Computed values

DFT (r2SCAN) run on m-hafnium oxide, Sr-Ta pair (Sr_Hf–Ta_Hf), charge -1, atom: Sr with 7 O at 2.28 to 2.46 Å, part of the defect finished: Bader charge of Sr (ground state) = 1.58 e